## FrNbF6 (R-3), (11-20) surface, 4.1 Å film
HSEsol results
calculated min. direct gap: 7.604 eV